Simulation summary

Crystal	Space group	Theory	Volume per atom [Å³/atom]
MoPt2Co	P4/mmm	DFT (PBEsol)	13.9